Computed values

Q: What does HSE06 give for a Hf–Sr defect pair (Hf_La–Sr_La) in hexagonal La2O3 in P-3m1, no. 164 (charge +1, spin 1/2, about C1 symmetry, nucleus: Sr with 6 O at 2.41 to 2.76 Å, part of the defect, 5.46 Å from the atom with the most spin) (remark: a lower, rearranged state exists)?
A: The quadrupole coupling eQVzz/h of ⁸⁷Sr is 78.7 MHz, the field-gradient asymmetry η is 0.21 and the net spin on the atom (in its Voronoi cell) is 0.000 electrons.

Task: estimate the PBEsol on HSE06 geometries result for a Sr–W defect pair (Sr_Hf–W_Hf) in ZrHfO4 in Pc, no. 7 (polar orthorhombic phase, Hf and Zr in alternate (001) planes, charge +1, spin 1/2, about C1 symmetry, nucleus: Sr with 8 O at 2.31 to 3.04 Å, part of the defect, 2.32 Å from the atom with the most spin) (remark: this charge is never the stable one).
Answer: quadrupole coupling eQVzz/h of ⁸⁷Sr 27.3 MHz and net spin on the atom (in its Voronoi cell) 0.021 electrons

Task: estimate the HSE06 result for Ir on Ti's site in tetragonal SrTiO3 in I4/mcm (charge +2, spin 3/2, about C1 symmetry, nucleus: Sr with 12 O at 2.66 to 2.83 Å, 3.37 Å from the atom with the most spin) (remark: some of the distortion may be the host's own).
Answer: quadrupole coupling eQVzz/h of ⁸⁷Sr 13.8 MHz, field-gradient asymmetry η 0.20, net spin on the atom (in its Voronoi cell) 0.002 electrons, net s spin on the atom (in its PAW sphere) 0.001 electrons, net p spin on the atom (in its PAW sphere) 0.001 electrons and net d spin on the atom (in its PAW sphere) 0.001 electrons